Calculated properties

[transition-state theory on rev-vdW-DF2//r²SCAN+rVV10] methylated amorphous SiO2 (a model of SiOCH), with 2.8 Si-CH3 and 1.4 OH per nm², reaction [C4H10O3P]* + Ru(PhEt)(Et-chd) → [C4H10O3P]Ru(PhEt)* + Et-chd (Ru(PhEt)(Et-chd) = (1-ethyl-1,4-cyclohexadiene)(ethylbenzene)ruthenium) at a full inhibitor layer of butylphosphonic acid (bound by BuPO3H2 + OH* → PC4H10O3* + H2O; 0.7 per nm²), 1.45 nm² cell, gas at 10 Pa (remark: not checked against measurements; from a constrained structure, not a true saddle; one patch of a glass that a learned potential made; the constraint may raise the top; the products lie above the transition state; the slab may have a lower form; with estimated vibrations): log10[k(250 °C)/s⁻¹] for the adsorbed precursor state reacting = -15.3